formula, space group, system, theory, remark, result
Sn₅Ge₆C, Pm, -, PET-OMAD-S (machine-learned potential), without LO-TO splitting, highest zone-center phonon 563 cm⁻¹
Ti₅Co₆Cu intermetallic, Immm, +3% uniaxial strain parallel to [001], HSE, -, "density of states within about 0.4 eV of the Fermi level 0.414 states/eV per atom; energy relative to the unstrained cell 7.938 meV/atom; uniaxial stress, positive in tension 6.789 GPa"